{"formula": "amorphous In-Zn-O with In:Zn = 2:1", "case": "O atom (bonded to 1 In and 3 Zn; 2.98 Å from the defect) at interstitial H (charge -1; as H on metal; nearest metals Zn at 1.7 Å, In at 2.1 Å, In at 2.2 Å, In at 3.0 Å and In at 3.0 Å)", "xc": "r²SCAN", "remark": "not checked against measurements; a learned potential made the glass; usually not the lowest form at this charge; without the cell's charged background, about 0.2 eV higher per unit of positive charge; with the core hole its sign may differ", "initial-state O 1s binding-energy shift (relative to its element's mean in the defect-free film) [eV]": -0.48, "initial-state O 1s binding-energy shift (relative to the same atom without the defect) [eV]": 0.06}
{"formula": "hydroxylated monoclinic HfO2(-111) surface (2.3 terminal OH/nm², 2.3 bridging OH/nm²)", "case": "surface Hf atom (bonded to 6 O and H; 1.6 Å below the adsorbate-free surface's top heavy atom; one of 2 alike) beside intact adsorbed BH3, coverage 0.76 per nm²", "xc": "PBEsol ΔSCF on r2SCAN+rVV10 geometries", "remark": "its lab check passed, but had no case like this; its calibration, in a metal, may not carry over; less sure for a transition metal in a compound", "core-level Hf 4f7/2 binding energy (from the vacuum level of the adsorbate-free surface, calibrated to one measured line) [eV]": 21.20}
{"formula": "amorphous In-Ga-O with In:Ga = 2:1", "case": "H atom (neighbours In at 1.91 Å (which has 5 O), In at 1.95 Å (5 O); nearest O at 2.56 and 2.57 Å) at an O vacancy holding two H (charge 0; as two H on metals; the missing O was bonded to 4 In; nearest metals In at 2.2 Å, In at 2.2 Å, In at 2.3 Å, In at 2.4 Å and Ga at 3.7 Å)", "xc": "HSE06 on r2SCAN geometries", "remark": "such values missed their lab check, which had only other elements; a learned potential made the glass", "quadrupole coupling C_Q of ²H [MHz]": 0.038, "field-gradient asymmetry η": 0.84}
{"formula": "amorphous In-Ga-Zn-O (In:Ga:Zn = 1:1:4)", "case": "O atom (bonded to 1 In, 1 Ga and 1 Zn; 3.27 Å from the defect) at an O vacancy (charge +2; the missing O was bonded to 1 In and 3 Zn; nearest metals Zn at 1.8 Å, Zn at 2.0 Å, Zn at 2.2 Å, In at 2.4 Å and Ga at 3.5 Å)", "xc": "r²SCAN", "remark": "not checked against measurements; a learned potential made the glass; without the cell's charged background, about 0.2 eV higher per unit of positive charge; with the core hole its sign may differ", "initial-state O 1s binding-energy shift (relative to its element's mean in the defect-free film) [eV]": -0.42, "initial-state O 1s binding-energy shift (relative to the same atom without the defect) [eV]": 0.18}